La4CSeS2 (P2/m) | LDA | density of states within about 0.2 eV of the Fermi level: 0.375 states/eV per atom
eta-Ti3N2 | PBEsol | density of states within about 0.2 eV of the Fermi level: 0.529 states/eV per atom | shear modulus (Hill average): 98.83 GPa | Young's modulus (Hill average): 257.1 GPa | elastic constant C11: 415.1 GPa | elastic constant C12: 86.57 GPa | elastic constant C13: 127.2 GPa
FeCuN (P4/nmm, No. 129), at 12 gigapascals | HISS | density of states within about 0.2 eV of the Fermi level: 0.237 states/eV per atom | spin polarisation near the Fermi level: -15.05 % | largest spin moment on one atom: 3.867 μB
Nb3Mo2Rh (P4/mmm, No. 123) | HSE06 | density of states within about 0.2 eV of the Fermi level: 0.447 states/eV per atom
Sc2As (P4/nmm, No. 129) | PBEsol | density of states within about 0.2 eV of the Fermi level: 0.780 states/eV per atom | shear modulus (Hill average): 61.18 GPa | Young's modulus (Hill average): 150.1 GPa | elastic constant C11: 154.9 GPa | elastic constant C12: 55.39 GPa | elastic constant C13: 47.83 GPa
MoPtCu (P-6m2, No. 187) | r²SCAN+SOC | density of states within about 0.2 eV of the Fermi level: 0.420 states/eV per atom | mean Fermi velocity: 5.034 10⁵ m/s
Mg3Ru2Ag (P4/mmm, No. 123) | BEEF-vdW | density of states within about 0.2 eV of the Fermi level: 0.704 states/eV per atom | spin polarisation near the Fermi level: -33.45 % | largest spin moment on one atom: 0.773 μB
TaReS2Se2 (P3m1) | optB88-vdW | density of states within about 0.2 eV of the Fermi level: 0.768 states/eV per atom | shear modulus (Hill average): 21.81 GPa | Young's modulus (Hill average): 57.25 GPa | elastic constant C11: 139.6 GPa | elastic constant C12: 82.27 GPa | elastic constant C13: 6.94 GPa